Simulation summary

## amorphous Ga-Zn oxide (Ga:Zn = 1:2), Ga atom (with a share of the trapped electrons; neighbours O at 1.88, 1.90 and 1.91 Å; nearest metal Zn at 2.42 Å; 4.68 Å from the defect) at interstitial H (charge -1; as a hydroxyl; nearest metals Ga at 2.5 Å, Zn at 2.6 Å, Zn at 2.7 Å, Zn at 2.8 Å and Ga at 2.8 Å)
r²SCAN results
remark: a learned potential made the glass; metals trap two of the electrons, and in HSE06 such forms are almost never as stable as charge +1
Δn_s in the atomic sphere relative to the same atom without the defect: 0.07